Simulation summary

compound; case; functional; remark; Φ_bare [eV]
bare Ta(110); ordered monolayer of the carboxylic acid C9H18O2 (R-COOH → RCOO* + ½ H2, R = octyl), 5.21 molecules per nm², 2 per cell; r2SCAN+rVV10 on rev-vdW-DF2 geometries; not checked against measurements; 5.02
clean Cu(111); ordered monolayer of the sulfonic acid C4H10O3S (R-SO3H → RSO3* + ½ H2, R = butyl), 4.55 molecules/nm², 1 per cell; optB88-vdW on rev-vdW-DF2 geometries; "not checked against measurements; noisy by about 0.05 eV"; 5.09
clean W(110); ordered monolayer of the phosphonic acid C12H27O3P (R-PO(OH)2 → RPO3* + H2, R = dodecyl), 4.04 molecules/nm², 2 per cell; optB88-vdW on rev-vdW-DF2 geometries; "not checked against measurements; noisy by about 0.05 eV"; 5.07
bare Mo(110); ordered monolayer of the carboxylic acid C19H38O2 (R-COOH → RCOO* + ½ H2, R = octadecyl), 4.09 molecules per nm², 2 per cell; optB88-vdW on rev-vdW-DF2 geometries; "not checked against measurements; noisy by about 0.05 eV"; 4.85
clean Ir(111); ordered monolayer of the phosphonic acid C12H27O3P (R-PO(OH)2 → RPO3H* + ½ H2, R = dodecyl), 5.24 molecules/nm², 1 per cell; r2SCAN+rVV10 on rev-vdW-DF2 geometries; not checked against measurements; 5.64
clean Ag(111); ordered monolayer of the thiol C4H10S (R-SH → RS* + ½ H2, R = butyl), 4.63 molecules/nm², 1 per cell; BEEF-vdW on rev-vdW-DF2 geometries; not checked against measurements; 4.64
bare Pt(111); ordered monolayer of the thiol C12H26S (R-SH → RS* + ½ H2, R = dodecyl), 5 molecules per nm², 1 per cell; optB88-vdW on rev-vdW-DF2 geometries; "not checked against measurements; noisy by about 0.05 eV"; 5.99
bare Au(111); ordered monolayer of the thiol C7H8S (R-SH → RS* + ½ H2, R = benzyl), 4.58 molecules per nm², 2 per cell; rev-vdW-DF2; "not checked against measurements; without the herringbone reconstruction"; 5.48